{"compound": "Hf_Ti-doped cubic SrTiO3 (Pm-3m) at 6.25% Ti-site occupancy (1.0×10^21 cm^-3)", "system": "periodically repeated neutral dopants, lattice constants fixed at the undoped r2SCAN values, no SOC", "method": "TASK on r2SCAN geometries", "remark": "not checked against measurements; forms that distort the whole host were lower", "doped-to-undoped conduction band velocity ratio at the filling level for one electron per dopant, corrected for supercell band folding": 1, "spectral weight retained by the unfolded CB at the energy that one electron per dopant would fill it to [%]": 76, "proportion of conduction-band wavefunction weight on Hf sites at E_F assuming one electron per dopant [%]": 1.0, "projected weight of the undoped conduction band on the atom to be replaced, at the level one electron per dopant would reach [%]": 6.1}
{"compound": "antimony-doped R3m InGaZnO4 with a dopant concentration of 3.1×10²¹ cm⁻³ (25% of the zinc sites)", "system": "layer-segregated Ga–Zn crystal, periodic neutral dopants, host r2SCAN lattice, Wyckoff site symmetry 1, SOC off", "method": "HSE06 on r2SCAN geometries", "remark": "not checked against measurements; the host is distorted throughout the cell; another form is close in energy, and other methods may prefer it", "relative band velocity at E_F (doped/undoped, with the dopant-array band-folding correction)": 0.87, "Bloch character of the unfolded band at the Fermi energy [%]": 76, "Sb contribution to the band at the Fermi level [%]": 8.1, "site-projected band weight at the Fermi surface (replaced atom, before doping) [%]": 2.0}
{"compound": "CdTe (F-43m) with Cu on 3.12% of the Cd sites (4.5×10²⁰ cm⁻³)", "system": "periodic array of neutral dopants, at the undoped r2SCAN+rVV10 lattice, no spin-orbit coupling", "method": "DFT-r2SCAN", "remark": "not checked against measurements; the mass is rough, as the band is strongly mixed", "relative band velocity at E_F (doped/undoped, with the dopant-array band-folding correction)": 0.91}
{"compound": "BAs (F-43m) with Mg on 3.12% of the B sites (1.1×10²¹ cm⁻³)", "system": "periodic array of neutral dopants, at the undoped r2SCAN lattice, no spin-orbit coupling", "method": "DFT-r2SCAN", "remark": "not checked against measurements; the mass is rough, as the band is strongly mixed", "relative band velocity at E_F (doped/undoped, with the dopant-array band-folding correction)": 0.87}
{"compound": "In-doped wurtzite CdSe (P6₃mc) with 6.25% of the Cd sites replaced by In (1.1×10²¹ cm⁻³)", "system": "neutral dopants in a periodic supercell, lattice constants fixed at the undoped r2SCAN+rVV10 values, without SOC", "method": "LAK on r2SCAN geometries", "remark": "not checked against measurements; the mass is rough, as the band is strongly mixed", "relative band velocity at E_F (doped/undoped, with the dopant-array band-folding correction)": 0.93}
{"compound": "GaSb (F-43m) with Se on 1.56% of the Sb sites (2.7×10²⁰ cm⁻³)", "system": "periodic array of neutral dopants, at the undoped r2SCAN+rVV10 lattice, no spin-orbit coupling", "method": "DFT-r2SCAN", "remark": "not checked against measurements", "relative band velocity at E_F (doped/undoped, with the dopant-array band-folding correction)": 0.98, "Bloch character of the unfolded band at the Fermi energy [%]": 96, "Se contribution to the band at the Fermi level [%]": 3.5, "site-projected band weight at the Fermi surface (replaced atom, before doping) [%]": 0.8}
{"compound": "InAlP2:Si (P-4m2, 12.5% of In sites, [Si] = 1.4×10²¹ cm⁻³)", "system": "ordered alloy supercell, periodic charge-neutral doping, pristine r2SCAN lattice constants, SOC not included", "method": "LAK on r2SCAN geometries", "remark": "not checked against measurements", "relative band velocity at E_F (doped/undoped, with the dopant-array band-folding correction)": 0.99, "Bloch character of the unfolded band at the Fermi energy [%]": 83, "Si contribution to the band at the Fermi level [%]": 9.1, "site-projected band weight at the Fermi surface (replaced atom, before doping) [%]": 5.3}
{"compound": "vanadium-doped R3m InGaZnO4 with a dopant concentration of 1.4×10²¹ cm⁻³ (11.1% of the zinc sites)", "system": "periodically doped crystal, Ga and Zn segregated by layer, neutral dopants, cell held at the pristine r2SCAN size and shape, no spin-orbit interaction", "method": "HSE06 on r2SCAN geometries", "remark": "not checked against measurements", "relative band velocity at E_F (doped/undoped, with the dopant-array band-folding correction)": 1.01, "Bloch character of the unfolded band at the Fermi energy [%]": 98, "V contribution to the band at the Fermi level [%]": 1.0, "site-projected band weight at the Fermi surface (replaced atom, before doping) [%]": 0.9}